According to PBEsol on HSE06 geometries, a pair made of Al on a lattice site and In on a lattice site (AlSi–InSi) in diamond cubic Si (charge -1, spin 1/2, about C3v symmetry, nucleus: Si with 3 Si at 2.34 to 2.35 Å and 1 Al at 2.39 Å, 2.39 Å from the atom with the most spin, mean of 3 alike) (remark: the isotropic part lacks core polarization) has an isotropic part of the ²⁹Si hyperfine tensor of -4.67 MHz and an anisotropic ²⁹Si hyperfine constant b (A∥ = a + 2b) of -2.51 MHz.

At the r2SCAN on HSE06 geometries level, the N interstitial (N_{i}) in 4H-SiC (No. 186) (4H polytype, charge +2, spin 1/2, about Cs symmetry, nucleus: Si with 4 C at 1.84 to 1.90 Å, 2.65 Å from the atom with the most spin) (remark: the isotropic part lacks core polarization) shows an isotropic part of the ²⁹Si hyperfine tensor of -52.3 MHz and an anisotropic ²⁹Si hyperfine constant b (A∥ = a + 2b) of -13.7 MHz.

At the HSE06 level, a pair made of a B atom occupying a Si lattice site and the H interstitial (B_{Si}–H_{i}) in orthorhombic Si2N2O (No. 36) (charge +1, spin 1/2, about C1 symmetry, nucleus: Si with 1 O at 1.61 Å and 3 N at 1.70 to 1.82 Å, 1.82 Å from the atom with the most spin) (remark: the isotropic part lacks core polarization) shows an isotropic part of the ²⁹Si hyperfine tensor of 25.8 MHz and an anisotropic ²⁹Si hyperfine constant b (A∥ = a + 2b) of 0.39 MHz.

At the r2SCAN on HSE06 geometries level, a vacancy on the Si sublattice (VSi) in zinc blende Si0.5Ge0.5 (No. 216) (an ordered alloy, charge -3, spin 1/2, about C2v symmetry, nucleus: Si with 4 Ge at 2.41 to 2.47 Å, 2.47 Å from the atom with the most spin, mean of 2 alike) (remark: the isotropic part lacks core polarization) shows an isotropic part of the ²⁹Si hyperfine tensor of -56.8 MHz and an anisotropic ²⁹Si hyperfine constant b (A∥ = a + 2b) of -6.89 MHz.

At the PBEsol on HSE06 geometries level, a pair made of a Si antisite on the N site and a vacancy on the N sublattice (SiN–VN) in β-Si3N4 (charge -3, spin 1/2, on the N site with 3 Si at a mean 1.74 Å and the N site with 3 Si at a mean 1.74 Å, about C1 symmetry, nucleus: Si with 3 N at 1.74 to 1.79 Å and 1 Si at 2.20 Å, 4.74 Å from the atom with the most spin) (remark: the isotropic part lacks core polarization) shows an isotropic part of the ²⁹Si hyperfine tensor of -106 MHz and an anisotropic ²⁹Si hyperfine constant b (A∥ = a + 2b) of -4.09 MHz.

At the r2SCAN on HSE06 geometries level, Sc on Si's site in alpha-quartz SiO2 (P3221) (charge +1, spin 1, about C1 symmetry, nucleus: Si with 4 O at 1.61 to 1.66 Å, 1.66 Å from the atom with the most spin) (remark: a lower, rearranged state exists; the isotropic part lacks core polarization) shows an isotropic part of the ²⁹Si hyperfine tensor of 21.1 MHz and an anisotropic ²⁹Si hyperfine constant b (A∥ = a + 2b) of 0.54 MHz.